First-principles data

## tetragonal Se$_3$Sn$_2$Zn [I4/mmm, #139]
rev-vdW-DF2 results
mean density of states in a window of roughly ±0.2 eV centred on E$_F$: 0.101 states/eV per atom

## hexagonal CaLiY$_6$ [P-6m2, #187]
DFT-PBEsol results
mean density of states in a window of roughly ±0.2 eV centred on E$_F$: 1.938 states/eV per atom

## hexagonal ReTe$_4$W [P-6m2, #187], under 4 GPa pressure
DFT-PBE results
mean density of states in a window of roughly ±0.2 eV centred on E$_F$: 0.568 states/eV per atom
spin polarisation near the Fermi level: 27.08 %
maximum local spin moment: 0.484 Bohr magnetons

## hexagonal Cr$_2$P$_2$Sb [P6$_3$/mmc, #194]
LDA (VWN) results
mean density of states in a window of roughly ±0.2 eV centred on E$_F$: 1.015 states/eV per atom

## L10 FeNi [P4/mmm, #123], (001) plane strained biaxially by -0.5%
DFT-PBEsol results
mean density of states in a window of roughly ±0.2 eV centred on E$_F$: 0.638 states/eV per atom
average electron speed at the Fermi level: 4.563 10⁵ m/s
spin polarisation near the Fermi level: -29.03 %
maximum local spin moment: 2.517 Bohr magnetons
strain energy: 0.586 meV/atom
⟨σ$_∥$⟩ (tension positive): -1.516 GPa
experiment: unstrained Fe0.5Ni0.5 (alloy, Fm-3m): ordered moment 2.54 μB (single crystal, for Fe, 300 K, disordered, neutron scattering)

## trigonal C$_2$NbSi [P3m1, #156]
PW91 results
mean density of states in a window of roughly ±0.2 eV centred on E$_F$: 0.382 states/eV per atom

## hcp titanium
DFT-PBEsol results
mean density of states in a window of roughly ±0.2 eV centred on E$_F$: 1.061 states/eV per atom

## rock-salt YSb [Fm-3m]
PBE+SOC results
mean density of states in a window of roughly ±0.2 eV centred on E$_F$: 0.146 states/eV per atom

## cubic AlMo$_3$ [Fm-3m, #225], constrained to the Cu$_3$Al lattice
DFT-PBE results
mean density of states in a window of roughly ±0.2 eV centred on E$_F$: 0.631 states/eV per atom
average electron speed at the Fermi level: 5.444 10⁵ m/s

## TiS [P63/mmc]
DFT (r2SCAN) results
mean density of states in a window of roughly ±0.2 eV centred on E$_F$: 0.547 states/eV per atom

## hexagonal LaZn$_2$ [P6/mmm, #191], under 3 GPa pressure
DFT-PBEsol results
mean density of states in a window of roughly ±0.2 eV centred on E$_F$: 0.691 states/eV per atom
average electron speed at the Fermi level: 4.669 10⁵ m/s

## CsCl-type AlPd
DFT (r2SCAN) results
mean density of states in a window of roughly ±0.2 eV centred on E$_F$: 0.302 states/eV per atom
average electron speed at the Fermi level: 10.27 10⁵ m/s
Hill-averaged shear modulus G$_H$: 59.01 GPa
VRH Young's modulus: 158.9 GPa
C11: 212.7 GPa
C12: 152.2 GPa

## Zn2PtGa [F-43m]
DFT (LDA) results
mean density of states in a window of roughly ±0.2 eV centred on E$_F$: 0.251 states/eV per atom
average electron speed at the Fermi level: 10.33 10⁵ m/s

## trigonal ordered InP$_{0.5}$Sb$_{0.5}$ [P3m1, #156], under 2 GPa pressure
MS2 results
mean density of states in a window of roughly ±0.2 eV centred on E$_F$: 0.025 states/eV per atom

## orthorhombic HfSe$_4$Sn [Cmmm, #65]
r2SCAN+rVV10 results
mean density of states in a window of roughly ±0.2 eV centred on E$_F$: 0.154 states/eV per atom

## cubic F$_3$Hg$_3$N [Pm-3m, #221]
DFT (r2SCAN) results
mean density of states in a window of roughly ±0.2 eV centred on E$_F$: 0.095 states/eV per atom

## tetragonal BiMg$_2$ [I4/mmm, #139]
PBE+D3(BJ)+SOC results
mean density of states in a window of roughly ±0.2 eV centred on E$_F$: 0.438 states/eV per atom
average electron speed at the Fermi level: 8.626 10⁵ m/s

## MnFeAl2Sn2 [P-4m2], -3.6% biaxial strain in the (001) plane, other dimensions held
DFT-PBEsol results
mean density of states in a window of roughly ±0.2 eV centred on E$_F$: 0.669 states/eV per atom
spin polarisation near the Fermi level: -54.52 %
maximum local spin moment: 1.877 Bohr magnetons
strain energy: 40.18 meV/atom
⟨σ$_∥$⟩ (tension positive): -11.61 GPa

## tetragonal HfO$_4$W [P4/mmm, #123], +1.5% axial strain along [001] at fixed cross-section
DFT-PBEsol results
mean density of states in a window of roughly ±0.2 eV centred on E$_F$: 0.774 states/eV per atom
strain energy: 3.694 meV/atom
stress along the uniaxial loading direction (positive for tension): 7.998 GPa

## orthorhombic BRe$_3$ [Cmcm, #63]
DFT-PBE results
mean density of states in a window of roughly ±0.2 eV centred on E$_F$: 0.573 states/eV per atom

## Bi2InSbTe6 [R3m]
DFT (LDA) results
remark: doubtful
mean density of states in a window of roughly ±0.2 eV centred on E$_F$: 0.064 states/eV per atom

## rock-salt zirconium nitride [Fm-3m, #225]
DFT-PBE results
mean density of states in a window of roughly ±0.2 eV centred on E$_F$: 0.341 states/eV per atom
average electron speed at the Fermi level: 10.00 10⁵ m/s

## HfZr2AlN4 [Pmm2]
DFT-PBEsol results
mean density of states in a window of roughly ±0.2 eV centred on E$_F$: 0.250 states/eV per atom

## tetragonal Co$_2$CuPd [P4mm, #99]
DFT (LDA) results
mean density of states in a window of roughly ±0.2 eV centred on E$_F$: 0.846 states/eV per atom
average electron speed at the Fermi level: 3.405 10⁵ m/s
spin polarisation near the Fermi level: -54.98 %
maximum local spin moment: 1.645 Bohr magnetons

## monoclinic PdPt$_3$Si$_4$ [Pm, #6], constrained to the Pt$_3$NiSi$_4$ lattice
DFT-PBEsol results
mean density of states in a window of roughly ±0.2 eV centred on E$_F$: 0.220 states/eV per atom

## monoclinic Ge$_4$Si$_2$Ti$_2$W [C2, #5]
DFT (LDA) results
mean density of states in a window of roughly ±0.2 eV centred on E$_F$: 0.307 states/eV per atom

## L12 Ir$_3$Nb, constrained to the ZrIr$_3$ lattice
RPBE results
mean density of states in a window of roughly ±0.2 eV centred on E$_F$: 0.429 states/eV per atom
average electron speed at the Fermi level: 5.571 10⁵ m/s

## trigonal Se$_4$SnTa [P-3m1, #164]
r2SCAN+rVV10 results
mean density of states in a window of roughly ±0.2 eV centred on E$_F$: 0.353 states/eV per atom

## orthorhombic Ru$_3$Si$_3$Ta$_2$V [Amm2, #38], constrained to the Zr$_2$VRu$_3$Si$_3$ lattice
DFT-PBEsol results
mean density of states in a window of roughly ±0.2 eV centred on E$_F$: 0.876 states/eV per atom
spin polarisation near the Fermi level: 12.16 %
maximum local spin moment: 0.877 Bohr magnetons

## tetragonal CoCuO$_6$Sr$_2$ [P4/mmm, #123], +2% uniaxial strain parallel to [100]
DFT-PBE results
mean density of states in a window of roughly ±0.2 eV centred on E$_F$: 0.600 states/eV per atom
spin polarisation near the Fermi level: -59.82 %
maximum local spin moment: 1.901 Bohr magnetons

## hexagonal dinickel silicide
DFT (r2SCAN) results
mean density of states in a window of roughly ±0.2 eV centred on E$_F$: 0.535 states/eV per atom

## rhombohedral ordered Ta$_{0.5}$Nb$_{0.5}$Si [R-3m, #166], under 5 GPa pressure
DFT (r2SCAN) results
mean density of states in a window of roughly ±0.2 eV centred on E$_F$: 0.555 states/eV per atom